Computed values

Formula & Symmetry & Functional & Remark & Result \\
\hline
film of P6₃/mmc Sr(10-10) on P6₃mc GaN(10-10) & - & r²SCAN+rVV10 with HSE06 band edges & this method failed a lab check: a barrier's change between two metals on one substrate & electron Schottky barrier 1.14 eV; hole Schottky barrier 2.06 eV \\
P-3m1 SrMg₂As₂(10-11) on top of Pnma CsPbBr₃(010), lattice match 2 & - & r²SCAN+rVV10 with HSE06 band edges & - & valence-band edge of SrMg₂As₂ above that of CsPbBr₃ 0.903 eV; conduction-band edge of SrMg₂As₂ above that of CsPbBr₃ 1.09 eV \\
Fm-3m NbN(100) covered by I4₁/amd Mo₂N(001) & - & r²SCAN+rVV10 & - & work of interfacial separation 4.28 J m⁻²; smallest cross-interface atomic separation 2.12 Å; CPD 0.519 eV \\
film of Fm-3m HoS(100) on F-43m GaAs(100), lattice match 2 & - & r²SCAN+rVV10 with HSE06 band edges & this method failed a lab check: a barrier's change between two metals on one substrate; 4f levels left out & electron Schottky barrier 0.722 eV; hole Schottky barrier 0.584 eV \\
junction between GaAs and In₀.₁₈₇₅Al₀.₃₁₂₅Ga₀.₅As₀.₆₂₅P₀.₃₇₅, coherently strained to (001)-oriented GaAs & - & HSE06 with spin–orbit coupling & - & conduction-band edge of In₀.₁₈₇₅Al₀.₃₁₂₅Ga₀.₅As₀.₆₂₅P₀.₃₇₅ above that of GaAs 0.305 eV; valence-band edge of GaAs above that of In₀.₁₈₇₅Al₀.₃₁₂₅Ga₀.₅As₀.₆₂₅P₀.₃₇₅ 0.326 eV; calculated energy gap of GaAs 1.30 eV; calculated energy gap of In₀.₁₈₇₅Al₀.₃₁₂₅Ga₀.₅As₀.₆₂₅P₀.₃₇₅ 1.93 eV \\
junction between Si and Ge₀.₉₆₈₇₅Si₀.₀₃₁₂₅, coherently strained to (001)-oriented Ge & - & HSE06 with spin–orbit coupling & - & conduction-band edge of Ge0.96875Si0.03125 above that of Si 0.767 eV; valence-band edge of Si above that of Ge0.96875Si0.03125 -0.503 eV; calculated energy gap of Si 0.469 eV; calculated energy gap of Ge0.96875Si0.03125 0.733 eV \\
P2₁/c MoO₂(10-1) covered by Fd-3m SrPd₂(111), lattice match 2 & - & r²SCAN+rVV10 & - & work of interfacial separation 1.75 J m⁻²; smallest cross-interface atomic separation 2.10 Å; CPD -1.95 eV \\
P-4m2 CdZnTe₂(112) [zincblende (110)] covered by Fm-3m HfO₂(110) & - & r²SCAN+rVV10 & - & work of interfacial separation 0.804 J m⁻²; smallest cross-interface atomic separation 1.87 Å; dipole-induced potential shift at the interface -1.70 eV \\
I-42d AgGaSe₂(101) covered by C2/m Nb₆C₅(021) & - & r²SCAN+rVV10 & - & smallest cross-interface atomic separation 1.97 Å; dipole-induced potential shift at the interface -1.11 eV \\
WZn in contact with a-HfO₂ & - & r²SCAN with HSE06 band edges & a learned potential made the glass; doubtful & hole Schottky barrier 4.01 eV \\
P6₃/mmc WS₂(0001) covered by P4₂/nmc ZrO₂(101) & - & r²SCAN+rVV10 & - & work of interfacial separation 0.349 J m⁻²; smallest cross-interface atomic separation 2.91 Å; dipole-induced potential shift at the interface 0.0139 eV \\
Cmcm TiSi2(010) on P63/mmc Zr(10-10) & - & r²SCAN+rVV10 & - & work of interfacial separation 4.42 J m⁻²; smallest cross-interface atomic separation 2.67 Å; CPD 1.45 eV \\
2D heterostructure W₀.₅Mo₀.₅S₂/MoS₂ & - & r²SCAN+rVV10 with HSE06 band edges & this method failed a lab check: barrier for holes & valence-band edge of MoS2 above that of W0.5Mo0.5S2 -0.184 eV \\
Im-3m W(111) covered by P6/mmm YCu₅(0001) & - & r²SCAN+rVV10 & - & work of interfacial separation 3.87 J m⁻²; smallest cross-interface atomic separation 2.38 Å; CPD 0.295 eV \\
Co(0001) on ZrO2(210) (polar orthorhombic hafnia structure) & - & r²SCAN+rVV10 & - & interfacial distance 1.66 Å \\
Pmn2₁ Ag₃AsS₄(010) covered by I4₁md TaP(103), lattice match 2 & - & r²SCAN+rVV10 & this method failed a lab check: work of separation & work of interfacial separation 1.10 J m⁻² \\
Pnma MgB₄(001) covered by P4/mmm MnPd(101) & - & r²SCAN+rVV10 & - & smallest cross-interface atomic separation 2.20 Å; dipole-induced potential shift at the interface 0.246 eV \\
I4mm Pb₂ZrTiO₆(110) [perovskite (100)] on top of Fm-3m PbS(100) & - & r²SCAN+rVV10 with HSE06 band edges & - & valence-band edge of Pb₂ZrTiO₆ above that of PbS -1.74 eV \\
F-43m ZnSe(110) on Fm-3m BaO(100), fit 2 & - & r²SCAN+rVV10 with HSE06 band edges & - & valence-band edge of ZnSe above that of BaO 0.670 eV; conduction-band edge of ZnSe above that of BaO -0.215 eV \\
WSi2N4 on MoTeS & - & r²SCAN+rVV10 with HSE06 band edges & - & conduction-band edge of WSi₂N₄ above that of MoTeS 1.82 eV \\
Fm-3m PbSe(110) covered by Pca2₁ ZrO₂(110) & - & r²SCAN+rVV10 & - & work of interfacial separation 0.801 J m⁻²; smallest cross-interface atomic separation 2.34 Å; dipole-induced potential shift at the interface -0.512 eV \\
Fm-3m Co(111) on R-3m Y2C(0001) & - & r²SCAN+rVV10 & - & work of interfacial separation 3.67 J m⁻²; smallest cross-interface atomic separation 2.71 Å; CPD 1.31 eV \\
Fm-3m Co₂MnSn(111) covered by Pm-3n Nb₃Pt(111) & - & r²SCAN+rVV10 & - & work of interfacial separation 5.91 J m⁻²; smallest cross-interface atomic separation 2.43 Å; CPD -0.206 eV \\
Pnma Ca3SiO(001) on P42/mnm MgF2(110) & - & r²SCAN+rVV10 & - & work of interfacial separation 0.875 J m⁻²; smallest cross-interface atomic separation 2.34 Å; dipole-induced potential shift at the interface -0.855 eV \\
P6₃/mmc BaNiO₃(10-10) covered by Fm-3m Li₂O(111) & - & r²SCAN+rVV10 & - & work of interfacial separation 0.627 J m⁻²; smallest cross-interface atomic separation 1.89 Å; dipole-induced potential shift at the interface 0.687 eV \\
2D heterostructure BiOCl/GaGeTe & - & r²SCAN+rVV10 with HSE06 band edges & this method failed a lab check: barrier for holes & valence-band edge of GaGeTe above that of BiOCl 2.84 eV \\
I-42d AgAlS2(101) on Pnma CsPbBr3(010) & - & r²SCAN+rVV10 with HSE06 band edges & - & valence-band edge of AgAlS₂ above that of CsPbBr₃ -0.293 eV; conduction-band edge of AgAlS₂ above that of CsPbBr₃ 1.23 eV \\
Fm-3m TaN(100) covered by P-6m2 MoP(10-10) & - & r²SCAN+rVV10 & - & work of interfacial separation 3.34 J m⁻²; smallest cross-interface atomic separation 2.48 Å; CPD 2.26 eV \\
ScCa₂O₃ & Immm & r²SCAN, for its lowest face & - & surface energy γ 0.66 J m⁻²; work function Φ 3.03 eV \\
Ru(0001) on BeO(10−10) (wurtzite structure) & - & r²SCAN+rVV10 & - & interfacial distance 2.37 Å \\
film of P4₂/mnm IrO₂(100) on Pna2₁ CdP₂(100) & - & r²SCAN+rVV10 with HSE06 band edges & this method failed a lab check: a barrier's change between two metals on one substrate & electron Schottky barrier 1.25 eV; hole Schottky barrier 0.868 eV \\
a-ScO₀.₉₁N₀.₃₉ gate dielectric on 4H-SiC & - & r²SCAN with hybrid band edges & a learned potential made the glass; this method failed a lab check: barrier for electrons & conduction-band edge of ScO0.91N0.39 above that of 4H-SiC -0.248 eV \\